{"compound": "a-InGaZnO4 cooled at a rate of 3 × 10¹² K/s", "system": "O atom (bonded to 1 Ga and 3 Zn; 3.39 Å from the defect) at interstitial H (charge -1; as H on metal; nearest metals Zn at 1.6 Å, Zn at 1.7 Å, Ga at 2.7 Å, In at 2.9 Å and In at 3.3 Å)", "method": "LAK on r2SCAN geometries", "remark": "such values missed their lab check; a learned potential made the glass; usually not the lowest form at this charge", "quadrupole coupling C_Q of ¹⁷O [MHz]": -2.33}